Calculations on BaSrCu4Si2 (P-6m2) with r²SCAN yield a small-sphere absorption in water over the 400–700 nm range of 27 μm²/μm³ and a small-sphere absorption in water over the 700–1350 nm range of 6.0 μm²/μm³.
With r²SCAN, we obtain for intermetallic SrMgCu2 (Pmmn) a small-sphere absorption in water over the 400–700 nm range of 37 μm²/μm³ and a small-sphere absorption in water over the 700–1350 nm range of 3.7 μm²/μm³.
With r²SCAN, we obtain for intermetallic Y2Pd5In (I4mm) a small-sphere absorption in water over the 400–700 nm range of 18 μm²/μm³ and a small-sphere absorption in water over the 700–1350 nm range of 5.1 μm²/μm³.
With r²SCAN, we obtain for intermetallic HfNbIr2 (P4/mmm) a small-sphere absorption in water over the 400–700 nm range of 9.1 μm²/μm³ and a small-sphere absorption in water over the 700–1350 nm range of 6.6 μm²/μm³.
Calculations on strontium copper aluminum silicide (SrCuAl2Si) (I4mm) with r²SCAN yield a small-sphere absorption in water over the 400–700 nm range of 9.8 μm²/μm³ and a small-sphere absorption in water over the 700–1350 nm range of 7.3 μm²/μm³.
Calculations on Mg3RhAl3Si2 (P-62m) with r²SCAN yield a small-sphere absorption in water over the 400–700 nm range of 12 μm²/μm³ and a small-sphere absorption in water over the 700–1350 nm range of 6.1 μm²/μm³.
With r²SCAN, we obtain for intermetallic ScCu5Zn7 (Imm2) a small-sphere absorption in water over the 400–700 nm range of 21 μm²/μm³ and a small-sphere absorption in water over the 700–1350 nm range of 2.7 μm²/μm³.
With r²SCAN, we obtain for Pd6CuSb2 (C2/m) a small-sphere absorption in water over the 400–700 nm range of 23 μm²/μm³ and a small-sphere absorption in water over the 700–1350 nm range of 5.5 μm²/μm³.
With r²SCAN, we obtain for intermetallic SrMgGa (C2/m) a small-sphere absorption in water over the 400–700 nm range of 19 μm²/μm³ and a small-sphere absorption in water over the 700–1350 nm range of 5.5 μm²/μm³.
Calculations on yttrium nickel aluminum germanide (Y2Ni4AlGe3) (P-4m2) with r²SCAN yield a small-sphere absorption in water over the 400–700 nm range of 22 μm²/μm³ and a small-sphere absorption in water over the 700–1350 nm range of 7.4 μm²/μm³.
With r²SCAN, we obtain for intermetallic HfZrNi (Ima2) a small-sphere absorption in water over the 400–700 nm range of 16 μm²/μm³ and a small-sphere absorption in water over the 700–1350 nm range of 3.8 μm²/μm³.
Calculations on Ag2MgAsSe4 (I-4) with r2SCAN+rVV10 yield a small-sphere absorption in water over the 400–700 nm range of 9.3 μm²/μm³ and a small-sphere absorption in water over the 700–1350 nm range of 4.2 μm²/μm³.
With r²SCAN, we obtain for Ba4Ge5Si2 (P2/m) a small-sphere absorption in water over the 400–700 nm range of 15 μm²/μm³ and a small-sphere absorption in water over the 700–1350 nm range of 7.6 μm²/μm³.
Calculations on Rh6IrGa (P4/mmm) with r²SCAN yield a small-sphere absorption in water over the 400–700 nm range of 8.2 μm²/μm³ and a small-sphere absorption in water over the 700–1350 nm range of 1.7 μm²/μm³.
Calculations on SrPtSn3 (I4mm) with r²SCAN yield a small-sphere absorption in water over the 400–700 nm range of 14 μm²/μm³ and a small-sphere absorption in water over the 700–1350 nm range of 5.3 μm²/μm³.
With r²SCAN, we obtain for intermetallic BaLaPd4 (F-43m) a small-sphere absorption in water over the 400–700 nm range of 13 μm²/μm³ and a small-sphere absorption in water over the 700–1350 nm range of 5.1 μm²/μm³.
Calculations on Ta2GeB (P63/mmc) with r²SCAN yield a small-sphere absorption in water over the 400–700 nm range of 11 μm²/μm³ and a small-sphere absorption in water over the 700–1350 nm range of 5.9 μm²/μm³.
With r²SCAN, we obtain for intermetallic VWIr6 (P-6m2) a small-sphere absorption in water over the 400–700 nm range of 5.9 μm²/μm³ and a small-sphere absorption in water over the 700–1350 nm range of 2.7 μm²/μm³.
With r²SCAN, we obtain for RhPd6Ag (P4/mmm) a small-sphere absorption in water over the 400–700 nm range of 15 μm²/μm³ and a small-sphere absorption in water over the 700–1350 nm range of 2.9 μm²/μm³.
Calculations on copper selenide (CuSe) (F-43m) with r²SCAN yield a small-sphere absorption in water over the 400–700 nm range of 62 μm²/μm³ and a small-sphere absorption in water over the 700–1350 nm range of 3.4 μm²/μm³.
Calculations on intermetallic Ni2MnAl (P4/mmm) with r²SCAN yield a small-sphere absorption in water over the 400–700 nm range of 18 μm²/μm³ and a small-sphere absorption in water over the 700–1350 nm range of 6.7 μm²/μm³.
Calculations on rock salt NdTe with r2SCAN+rVV10 yield a small-sphere absorption in water over the 400–700 nm range of 26 μm²/μm³ and a small-sphere absorption in water over the 700–1350 nm range of 19 μm²/μm³.
With r²SCAN, we obtain for platinum zinc silicide (Pt8Zn2Si) (C2/m) a small-sphere absorption in water over the 400–700 nm range of 16 μm²/μm³ and a small-sphere absorption in water over the 700–1350 nm range of 4.0 μm²/μm³.
Calculations on MgCu5Ga7 (Imm2) with r²SCAN yield a small-sphere absorption in water over the 400–700 nm range of 8.5 μm²/μm³ and a small-sphere absorption in water over the 700–1350 nm range of 2.1 μm²/μm³.
With r²SCAN, we obtain for NiPt2Au (P4/mmm) a small-sphere absorption in water over the 400–700 nm range of 16 μm²/μm³ and a small-sphere absorption in water over the 700–1350 nm range of 3.2 μm²/μm³.
Calculations on bismuth selenide (Bi3Se4) (R-3m) with r2SCAN+rVV10 yield a small-sphere absorption in water over the 400–700 nm range of 6.3 μm²/μm³ and a small-sphere absorption in water over the 700–1350 nm range of 6.2 μm²/μm³.
With r²SCAN, we obtain for intermetallic ZrNi2Ga3 (P6/mmm) a small-sphere absorption in water over the 400–700 nm range of 13 μm²/μm³ and a small-sphere absorption in water over the 700–1350 nm range of 6.4 μm²/μm³.
With r²SCAN, we obtain for intermetallic SrPt3In3 (Pmmn) a small-sphere absorption in water over the 400–700 nm range of 26 μm²/μm³ and a small-sphere absorption in water over the 700–1350 nm range of 4.1 μm²/μm³.
Calculations on intermetallic Mg4Zn3 (I4/mmm) with r²SCAN yield a small-sphere absorption in water over the 400–700 nm range of 4.9 μm²/μm³ and a small-sphere absorption in water over the 700–1350 nm range of 1.5 μm²/μm³.
Calculations on intermetallic PrAuSn (P63/mmc) with r²SCAN yield a small-sphere absorption in water over the 400–700 nm range of 18 μm²/μm³ and a small-sphere absorption in water over the 700–1350 nm range of 5.3 μm²/μm³.
With r²SCAN, we obtain for intermetallic MgPtCuGa (F-43m) a small-sphere absorption in water over the 400–700 nm range of 26 μm²/μm³ and a small-sphere absorption in water over the 700–1350 nm range of 1.6 μm²/μm³.
Calculations on intermetallic HfRh6Ga5 (Cmmm) with r²SCAN yield a small-sphere absorption in water over the 400–700 nm range of 12 μm²/μm³ and a small-sphere absorption in water over the 700–1350 nm range of 5.8 μm²/μm³.